DFT results

- ordered In$_{0.125}$Al$_{0.875}$N in Cm, La replacing In, alloy with ordered site occupancies: hybrid DFT (HSE06) highest stable charge 1 e, lowest stable charge 0.00 e
- near-interfacial V_O defect with one N atom added, a-Al$_{2}$O$_{3}$ on a-InGaZnO$_{4}$, 0.7 Å from interface 2 on the amorphous InGaZnO$_{4}$ side: hybrid DFT (HSE06) (remark: one site in one model; a lower structure may be missing; not checked against measurements) passivation reaction energy (negative if exothermic) exchanging atoms with N2 molecules (Fermi level at mid-gap of amorphous InGaZnO4) 2.62 eV, passivation reaction energy (negative if exothermic) from NH3, releasing 3/2 H2 (Fermi level at mid-gap of amorphous InGaZnO4) 3.74 eV
- reaction Al(N(CH$_{3}$)$_{2}$)F$_{2}$* → AlF$_{2}$* + N(CH$_{3}$)$_{2}$* on Al/Ir-terminated IrAl(110): optB88-vdW//rev-vdW-DF2 (remark: this method puts whole depositions too far uphill) reaction energy (each species adsorbed separately) 0.50 eV
- tetragonal (P42/nmc) phase of ZrO$_{2}$ doped with Gd on 6.25% of cation sites, with 1.56% of the O sites vacant for charge compensation, ε$_{xx}$ = ε$_{yy}$ = -3% referred to the polar phase's (111) plane, this phase's own lowest-energy orientation, one SQS realization, Zr$_{30}$Gd$_{2}$O$_{63}$: DFT (PBEsol) (remark: not checked against measurements; the tetragonal cell is distorted, and is tetragonal only on average) shortest edge of the pseudocubic cell 5.109 Å, middle edge of the pseudocubic cell 5.139 Å, longest edge of the pseudocubic cell 5.278 Å
- gas-phase ion-pair formation e⁻ + Co(OMe)2 → Co(OMe)⁻ + OCH3⁺ (rearranged) + e⁻: ωB97M-V//ωB97X-D3(BJ) (remark: not checked against measurements) thermochemical threshold energy at 0 K 9.81 eV
- gas-phase reaction Sn(hfac)2 + H2O → Sn(OH)(hfac) + Hhfac, hfac: hexafluoroacetylacetonato: ωB97M-V//PBE0-D3(BJ) (remark: not checked against measurements) reaction enthalpy at 298 K 63.6 kJ/mol, Gibbs energy of reaction at 298 K and 1 bar 48 kJ/mol, Gibbs energy of reaction at 500 K and 1 bar 35 kJ/mol, Gibbs energy of reaction at 700 K and 1 bar 22 kJ/mol
- monoclinic hafnium oxide, As replacing O, O site surrounded by 3 Hf atoms averaging 2.08 Å away, m$_{tot}$(q = +3) = 0 μB, m$_{tot}$(q = +2) = 1 μB, q = +3 not in its ground-state configuration: hybrid DFT (HSE06) (remark: it has rearranged away from the named sites; one charge is never the lowest (negative U); such values missed their lab check) relaxation energy (charge +3, from the geometry of charge +2) 1.46 eV, Huang Rhys factor (charge +3, from the geometry of charge +2) 37, effective phonon energy (charge +3, along the +3/+2 configuration coordinate) 35 meV, relaxation energy (charge +2, from the geometry of charge +3) 1.79 eV, Huang Rhys factor (charge +2, from the geometry of charge +3) 67, effective phonon energy (charge +2, along the +3/+2 configuration coordinate) 24 meV
- the gas-phase dissociative ionization e⁻ + SiF3(OSiH3) → SiF3 + SiH3O⁺ (rearranged) + 2 e⁻: B2GP-PLYP-D3(BJ)//ωB97X-D3(BJ) (remark: not checked against measurements) thermochemical threshold energy at 0 K 12.32 eV
- aqueous cleavage of the Si-O bond of Si(OH)2(O⁻)-OSiH3 (a cluster model of SiO2 in an alkali) by water, in neat water with 3 additional explicit waters, associative route: LC-ωPBE-D3(BJ)/SMD//B3LYP-D4 (remark: this method missed its lab check) Gibbs energy barrier at 25 °C (largest rise from the reactants or any minimum reached first) 57.2 kJ/mol, log10 of the Eyring rate per bond in s⁻¹ (25 °C, in pure water) 2.8
- Heusler SnPd$_{2}$Y, cell and coordinates from the r²SCAN meta-GGA: PBEsol + Boltzmann transport with a constant mean free path (remark: the same calculation in r2SCAN missed its lab check; the lattice has imaginary phonons at 295 K in one or more functionals) apparent carrier density from the size of the mean Hall coefficient at 295 K 2.01 ×10²² cm⁻³, Hall mobility at 295 K per nm of mean free path 2.21 cm²/(V s)
- gas-phase reaction CH3CH(CH3)NCH2 → CH3CHNCH2 + CH3: rev-vdW-DF2//PBE0-D3(BJ) (remark: not checked against measurements) reaction enthalpy at 298 K 298.5 kJ/mol
- amorphous InGaZnO$_{4}$ cooled from the melt at 3 K/ps, O atom (bonded to 2 In and 2 Ga; to 2 In and 1 Ga without the defect; 3.45 Å from the defect) at an O vacancy (charge +2; the missing O was bonded to 2 Ga and 1 Zn; nearest metals Ga at 1.9 Å, Ga at 2.0 Å, Zn at 2.7 Å, Zn at 2.8 Å and Zn at 3.2 Å): DFT (r2SCAN) (remark: such values missed their lab check; a learned potential made the glass) quadrupole coupling C_Q of ¹⁷O -2.32 MHz, field-gradient asymmetry η 0.70